Q: What does HSE06@PBE give for In2AlP2As in Imm2, orthorhombic (on the lattice of In2GaP2As)?
A: The theoretical minimum direct band gap is 1.960 eV.